Calculated properties

PdNi2Zn3, film, in (110) orientation,, slab thickness of about 8 Å by DFT (PBEsol) (remark: doubtful) => electronic DOS in a window of about ±0.2 eV centered on the Fermi energy 0.608 states/eV per atom
Ta3In (P4/mmm), (110) surface, 4.8 Å film by DFT (r2SCAN) => surface energy 1.96 J/m²
antifluorite Li2S (Fm-3m), (110) surface, 16.1 Å film by DFT (PBEsol) => electron affinity 2.01 eV
Sc2Co3Pt (R-3m) by optB88-vdW => electronic DOS in a window of about ±0.4 eV centered on the Fermi energy 1.027 states/eV per atom, spin polarization P close to the Fermi level -29.00 %, largest on-site spin moment 0.956 Bohr magnetons